DFT results

Formula; Symmetry; System; expt.; Method; Remark; CBM effective mass [m_e]
Hf2PtS2Se4; Cm; +2% axial strain in the [001] direction; -; r2SCAN+D3(BJ); -; 1.68
Mg5Se4Te; I4/m; -; -; r²SCAN; doubtful; 0.29
NaCl-type SrO; -; under biaxial strain of +3% in the (110) plane; unstrained SrO (Fm-3m): electron mass 0.77 m_e (polaron, Hall mobility); GGA-PBEsol; -; 0.52
HfGeN2O; Cc; under biaxial strain of -1.5% in the (001) plane; -; r²SCAN; -; 0.59
C4H5BrClN3; P-1; -; -; r2SCAN+D3(BJ); doubtful; 3.90
Rb2GeClBr3; Immm; -; -; r²SCAN; -; 0.18
Ga6AlPSb6; Imm2; under biaxial strain of -2% in the (001) plane; -; HSE; doubtful; 0.15
tetragonal CHN; -; pressurized to 1 GPa; -; PBEsol+D3(BJ); doubtful; 1.20
RbCuF6; R-3m; -; -; r²SCAN; doubtful; 2.95
C5H5FIN; P21/m; -; -; rVV10; doubtful; 2.02
Mg3Zn2CdS3Se3; Cm; -; -; GGA-PBEsol; -; 0.17
CsGeBiI6; P-31m; -; -; r²SCAN; -; 0.94
KSrAs; P4/nmm; constrained to the KSrSb lattice; -; GGA-PBEsol; -; 0.18
CsZnP; P-6m2; -; -; r²SCAN; doubtful; 0.22
PbTi2SiO6; Fm-3m; pressurized to 8 GPa; -; LDA; doubtful; 0.59
Pb3Zn5S8; P3m1; -; -; r²SCAN; doubtful: the gap is so narrow that the bands may be inverted; 1.81
TiGeO4; Cm; -; -; GGA-PBEsol; doubtful: two programs disagree under PBEsol; 6.86
Pb5H10N2Te2; C2/c; pressurized to 6 GPa; -; rVV10; -; 0.48
K2Cu2STe; Amm2; constrained to the Rb2Cu2STe lattice; -; r²SCAN; -; 0.39
CaB2S4; Cccm; -; -; LAK; -; 0.60
Ba4Bi2S; I4/mmm; pressurized to 3 GPa; -; HSE; doubtful: two programs disagree under PBEsol; 0.26
AgBC4N4; P-43m; -1.6% axial strain in the [001] direction; -; HSE; -; 2.38
LaInS2; R-3m; under biaxial strain of -1.5% in the (0001) plane; -; GGA-PBEsol; -; 1.07
V2MoO8; Cmm2; -0.75% axial strain in the [100] direction; -; r²SCAN; -; 1.06
Mg2CdZnS4; P3m1; under biaxial strain of +2.4% in the (0001) plane; -; r²SCAN; -; 0.24
GaAlBP3; Imm2; -; -; BLYP; -; 0.38
Tl2Rb2TeSe; C2/c; constrained to the Cs2Rb2TeSe lattice; -; r²SCAN; -; 0.50
MgZnSeTe; R3m; -; -; GGA-PBEsol; -; 0.10
Zr4N4BrClI2; Ama2; -; -; SOGGA; -; 0.42
AgAlSiTe4; I-4; +0.8% axial strain in the [001] direction; -; SCAN+rVV10; -; 0.45
GaB2N2As; Fmm2; on the lattice of AlB2N2As; -; HSE; -; 0.33
SnH3Cl; Cmc21; -; -; LDA; -; 0.48